DFT results

HSE06 (Psi4) predicts that the insertion of Ga(CH3) into the H3Si–SiH3 bond has a singlet-triplet energy gap ΔE_ST of the attacker of 208.04 kJ/mol.